Q: What does HSE06 on r2SCAN geometries give for a Zn atom (neighbours O at 1.95, 1.95 and 2.04 Å; H at 1.58 Å; nearest metal Ga at 2.71 Å; 1.58 Å from the defect) at an O vacancy holding one H (charge 0; as H on metal; the missing O was bonded to 1 Ga and 3 Zn; nearest metals Zn at 1.8 Å, Ga at 1.9 Å, Zn at 1.9 Å, Zn at 2.0 Å and Zn at 3.7 Å) in Ga-Zn-O in the amorphous phase (Ga:Zn at. ratio 1:1) (remark: not checked against measurements; a learned potential made the glass; it may ionize in a larger cell; the isotropic part lacks core polarization; this form is never the stable one in HSE06)?
A: The a_iso(⁶⁷Zn) is 51.5 MHz, the ⁶⁷Zn HFC tensor principal value of least magnitude is 48.4 MHz, the intermediate-magnitude principal value of the ⁶⁷Zn hyperfine tensor is 49.5 MHz and the ⁶⁷Zn hyperfine tensor eigenvalue of greatest magnitude is 56.5 MHz.

Task: estimate the DFT-HSE06 result for Os on Zr's site in monoclinic ZrO2 in P21/c (charge +3, spin 1/2, about C1 symmetry, nucleus: O with 1 Os at 2.11 Å, 3 Zr at 2.22 to 2.35 Å and 2 O at 2.34 to 2.39 Å, 2.11 Å from the atom with the most spin).
Answer: isotropic ¹⁷O HFCC 2.18 MHz, electron–nuclear dipolar coupling constant T for ¹⁷O (A∥ = A_iso + 2T) 3.39 MHz, C_Q(¹⁷O) -6.46 MHz, EFG asymmetry parameter η 0.16, net spin within the atom's Voronoi cell -0.005 electrons and atomic p spin population ρ_p (PAW sphere) -0.011 electrons

Task: estimate the r2SCAN ΔSCF on r2SCAN+rVV10 geometries result for a surface Co atom (bonded to 9 Co, and to Ge of the adsorbate; level with the adsorbate-free surface's top heavy atom; one of 2 alike) beside reacted GeCl4 (split into Ge (on Co) and 4 × Cl (on Co)) on bare Co(0001) slab (surface concentration Γ = 1.19 nm⁻²) (remark: its lab check passed, but had no case like this; its calibration, in a metal, may not carry over; other products may be lower; about the mean of a spin-split line).
Answer: BE(Co 2p3/2) relative to the Fermi edge with single-line experimental calibration 778.36 eV

Task: estimate the r2SCAN+rVV10//rev-vdW-DF2 result for the reaction Al(EtCp)(CH3)2* → Al(EtCp)(CH3)* + CH3* on Al-terminated NiAl(100) (remark: the same calculation in rev-vdW-DF2 missed its lab check).
Answer: apparent activation energy relative to the gas-phase reactant -2.46 eV

Task: estimate the r2SCAN+rVV10//rev-vdW-DF2 result for Al(CH3)2 adsorbed on Al-terminated θ-CuAl2(001) precovered with 3.8 (Cp) per nm² (periodic surface cell of 1.83 square nanometres) (remark: the same calculation in rev-vdW-DF2 missed its lab check on clean surfaces; the surface itself rearranges; an adsorbed state may be short-lived; the search may have missed a lower arrangement of the layer; the clean surface's cell may differ in width).
Answer: ΔE_ads relative to the clean surface (positive = weaker adsorption) 0.93 eV

Q: What does DFT-PBEsol give for a single Au adatom on Ir(111) under 1.5% of biaxial compression (remark: not checked against measurements)?
A: The E_a for hopping along the fast-diffusion direction is 0.163 eV.

Q: What does DFT-HSE06 give for antimony diffusing interstitially in boron nitride in No. 216 (path: the lowest for long-range travel, charge -1) (remark: not checked against measurements)?
A: The migration energy is 5.70 eV.

Q: What does r2SCAN with semicore states give for an O atom (bonded to 2 Ga and 2 Zn at 1.82 to 2.31 Å) in amorphous mixed oxide of indium, gallium and zinc in the atomic proportions 1:4:1 (sample 3, generated by quenching, no defect introduced) (remark: such values missed their lab check; a learned potential made the glass; the sign means little, as η is near 1)?
A: The C_Q(¹⁷O) is -4.35 MHz.

Task: estimate the binary-encounter-Bethe (BEB) theory on G0W0 levels//ωB97X-D3(BJ) result for gaseous Y(NH2)(OiPr)2 (name: amidodiisopropoxoyttrium) (remark: not checked against measurements).
Answer: peak electron-impact TICS 29.4 Å² and electron energy at the peak of the ionisation cross section 76 eV

Task: estimate the LAK on r2SCAN geometries result for a Ga atom (with a share of the trapped electrons; neighbours O at 1.86, 1.90 and 1.91 Å; nearest metal Zn at 2.40 Å; 1.45 Å from the defect) at an O vacancy (charge 0; the missing O was bonded to 1 Ga and 3 Zn; nearest metals Ga at 1.4 Å, Zn at 1.7 Å, Zn at 2.0 Å, Zn at 2.3 Å and Zn at 3.4 Å) in amorphous Ga-Zn oxide (Ga:Zn = 1:5) (remark: such values missed their lab check; a learned potential made the glass).
Answer: C_Q (e²qQ/h) of ⁷¹Ga -14.6 MHz and EFG asymmetry parameter η 0.14

Q: What does DFT-r2SCAN give for an N vacancy decorated with 2 H atoms in the interfacial region of SiO2 on the polar faces of GaN (interface 1 (SiO2 on Ga-polar GaN(0001)), 1.3 Å into the GaN) (remark: one site in one model; the defect moves or rebonds away from this site; its depth differs with its charge; this method missed its lab check)?
A: The O–H separation at charge state +1 is 0.991 Å, the harmonic O-H bond-stretching frequency, q = +1 is 3213 cm⁻¹, the anharmonic O-H stretch wavenumber, charge state +1 is 2907 cm⁻¹, the O-D stretch frequency in the harmonic approximation, charge state +1 is 2339 cm⁻¹ and the anharmonic O-deuterium stretching vibrational frequency in the +1 charge state is 2178 cm⁻¹.

Q: What does B3LYP-D4/C-PCM give for the first transition state in the aqueous cleavage of the Si-O bond of SiF3-OSiH3 (a cluster model of SiO2) by water (4 further explicit waters, in pure water, associative path; at this point: Si-O forms)?
A: The distance between the central Si and the leaving O is 1.596 Å, the magnitude of the imaginary wavenumber is 129 cm⁻¹, the length of the partially formed Si-O bond is 2.270 Å and the angle between the incoming and leaving groups at the reaction center is 87 deg.